DFT results

| Compound | Space group | Functional | Density of states within about 0.2 eV of the Fermi energy [states/eV per atom] | Hill-averaged shear modulus GH [GPa] | E_VRH [GPa] | Isotropically averaged Drude plasma energy [eV] | Directionally averaged resistivity–mean free path product [10⁻¹⁶ Ω m²] | Poisson's ratio (Voigt–Reuss–Hill average) |
|---|---|---|---|---|---|---|---|---|
| HfTi3N2 | Amm2, No. 38 | r²SCAN | 0.437 | 115.0 | 291.8 | 3.769 | 14.05 | 0.269 |